DFT results

1. HfO2 [Pca21], F on O's site, charge 0, spin 1/2, on the O site with 3 Hf at a mean 2.10 Å, about C1 symmetry, nucleus: Hf with 7 O at 2.07 to 2.19 Å, 3.3 Å from the atom with the most spin: HSE06 (remark: hardly checked against measurements for such a metal; this charge is never the stable one; the electron may be partly the host's own; the orbital term is left out, and may be large; the isotropic part lacks core polarization) A$_{iso}$(¹⁷⁷Hf) -10.0 MHz, dipolar ¹⁷⁷Hf hyperfine coupling constant T (A∥ = a$_{iso}$ + 2T) 2.15 MHz